We ran DFT (PBEsol) on Pb2CGe (Cm) and found that its average distance from the Pb site to its first coordination shell is 2.452 Å.